DFT results

monoclinic ordered HfS0.5Se1.5 [Pm, #6], 2D form, 2 layers; DFT-LDA; electron effective mass: 0.35 m_0
monoclinic Al2GaTe2S2 [Pm, #6]; r²SCAN; electron effective mass: 0.70 m_0
monoclinic In3Ga3Se5Te [Cm, #8], 2D form, 1 layer; r²SCAN+D3(BJ); electron effective mass: 0.21 m_0
tetragonal InGa2Al2As5 [I-4m2, #119]; revPBE+D3(BJ); electron effective mass: 0.06 m_0
KRb5F6 [C2/m]; r²SCAN; electron effective mass: 0.49 m_0
monoclinic BaSrCa2F8 [P2/m, #10]; PW91; electron effective mass: 0.55 m_0
rhombohedral GeBi2Te4 [R3m, #160]; rev-vdW-DF2 (remark: doubtful); electron effective mass: 0.13 m_0
monoclinic CdZnCl2Br2 [Cm, #8], 2D form, 2 layers; DFT-LDA; electron effective mass: 0.31 m_0
monoclinic BiSbTe3 [P2/m, #10], 2D form, 1 layer; PBE+D3; electron effective mass: 0.10 m_0
monoclinic AgInBr4 [P21/c, #14]; GGA-PBEsol; electron effective mass: 0.95 m_0
HfZr3Si4C8 [Cm]; GGA-PBEsol; electron effective mass: 0.76 m_0
tetragonal HfZr2SnO8 [P-42m, #111]; GGA-PBE; electron effective mass: 0.85 m_0
monoclinic SnSi4GeC6 [Cm, #8]; SCAN; electron effective mass: 0.31 m_0
InGaS2 [R3m], sheet, 2 layers; PBE+D3(BJ); electron effective mass: 0.21 m_0
rhombohedral B2O3 (boron oxide) [R-3c, #167], 2D form, 3 layers; r²SCAN+rVV10; electron effective mass: 0.58 m_0
tetragonal ordered RbCl0.5I0.5 [P4/mmm, #123]; r²SCAN; electron effective mass: 0.34 m_0
orthorhombic CsK3Ag4O4 [Imm2, #44]; AM05; electron effective mass: 0.54 m_0
monoclinic ordered LiCl0.75Br0.25 [C2/m, #12]; GGA-PBEsol; electron effective mass: 0.44 m_0
rhombohedral ordered InTe0.5Se0.5 [R3m, #160], 2D form, 3 layers; PBE+D3(BJ); electron effective mass: 0.13 m_0
Pb2SO5 [C2/m]; GGA-PBE; electron effective mass: 0.59 m_0
monoclinic Cu2InGaW4O16 [C2, #5]; GGA-PBEsol (remark: doubtful); electron effective mass: 1.70 m_0
hexagonal BN (boron nitride) [P-6m2, #187], 2D form, 4 layers; non-SCC DFTB+LJ (tight binding); electron effective mass: 0.54 m_0
monoclinic MoSSe [Cm, #8]; r²SCAN+D3(BJ); electron effective mass: 0.71 m_0
double perovskite Ba2LiReO6 [Fm-3m, #225]; DFT-LDA; electron effective mass: 0.88 m_0
orthorhombic ordered W0.5Mo0.5Te2 [Pmma, #51], 2D form, 1 layer; LDA (VWN); electron effective mass: 0.45 m_0
rhombohedral InAlGa2O6 [R3, #146]; PBE+D3; electron effective mass: 0.26 m_0
orthorhombic SnGeSSe [Pmc21, #26], 2D form, 2 layers; GGA-PBE; electron effective mass: 0.42 m_0
monoclinic YBi2SbS6 [Cm, #8]; PBE+rVV10L; electron effective mass: 0.32 m_0
orthorhombic germanium monosulfide [Pnma, #62], 2D form, 3 layers; DFT-LDA (remark: doubtful); electron effective mass: 1.66 m_0
rhombohedral ordered InSe0.5S0.5 [R3m, #160]; DFT-LDA; electron effective mass: 0.07 m_0
monoclinic Hf2SnS2Se4 [Cm, #8]; r²SCAN+rVV10 (remark: doubtful); electron effective mass: 0.61 m_0
monoclinic YInSi2O7 [C2, #5]; GGA-PBEsol; electron effective mass: 0.46 m_0